Simulation summary

Q: What does WC give for KAlSeS (C2) (remark: doubtful: the cell and its end members may not have kept one structure)?
A: The E_mix (ref. KAlS2 and KAlSe2, both C2) is 4.409 meV per atom.